First-principles data

rev-vdW-DF2 gives CH3Cl (P21/c) (remark: doubtful: the cells may differ in a second way, such as a distortion that only some of them made, so their differences needn't come from the stated change) a hole mass (harmonic mean over directions) of 4.322 m_e.
DFT-LDA gives C6H14S5 (C2, no. 5) (under an applied pressure of 3 GPa) a hole mass (harmonic mean over directions) of 1.389 m_e.
SCAN+rVV10 predicts that Mg2GeSiP4 (I-4, no. 82) has a hole mass (harmonic mean over directions) of 0.363 m_e.
r²SCAN gives the lanthanum platinum oxide La4PtO8 (Cmmm, no. 65) (fixed La4NiO8 cell) a hole mass (harmonic mean over directions) of 4.716 m_e.
GGA-PBEsol gives AuInGeSe2S2 (C2) (+1.6% uniaxial strain along [100], other dimensions held) (remark: doubtful) a hole mass (harmonic mean over directions) of 1.028 m_e.
rev-vdW-DF2 gives As2S2Se (R-3m, no. 166) (under biaxial strain of +0.75% in the (0001) plane) (remark: doubtful) a hole mass (harmonic mean over directions) of 0.358 m_e.
r2SCAN+D3(BJ) gives CS14 (R-3m, no. 166) a hole mass (harmonic mean over directions) of 2.556 m_e.
GLLB-SC gives BeCN2 (I-42d, no. 122) (under biaxial strain of +0.75% in the (001) plane) (remark: doubtful: the differences between the cells may be largely numerical noise or rounding) a hole mass (harmonic mean over directions) of 1.713 m_e.
r²SCAN predicts that the potassium sodium niobium oxide K3NaNb4O12 (Im-3m, no. 229) (under biaxial strain of -1.2% in the (111) plane) (remark: doubtful: the result may have an error that comes from the set-up or the analysis) has a hole mass (harmonic mean over directions) of 1.505 m_e.
GGA-PBEsol gives the cesium rubidium silver phosphide CsRbAgP (P21/m, no. 11) a hole mass (harmonic mean over directions) of 1.256 m_e.
r²SCAN gives Bi2LaInO6 (R3) (remark: doubtful) a hole mass (harmonic mean over directions) of 4.037 m_e.
rVV10 predicts that C13H10N4O5 (C2, no. 5) (+3% biaxial strain in (010), no Poisson relaxation) (remark: doubtful) has a hole mass (harmonic mean over directions) of 4.979 m_e.
EV93 predicts that the calcium gallium oxide CaGa4O7 (C2/c, no. 15) (+1% [010] uniaxial strain) (remark: doubtful) has a hole mass (harmonic mean over directions) of 1.974 m_e.
r2SCAN+SOC predicts that the cesium rubidium fluoride CsRbF4 (I41/amd, no. 141) (remark: doubtful) has a hole mass (harmonic mean over directions) of 1.056 m_e.
DFT-LDA gives C14H16Cl2N2O6 (P-1, no. 2) (under an applied pressure of 8 GPa) (remark: doubtful) a hole mass (harmonic mean over directions) of 3.187 m_e.
r²SCAN predicts that MgK2SnS4 (P-42m) (remark: doubtful) has a hole mass (harmonic mean over directions) of 1.724 m_e.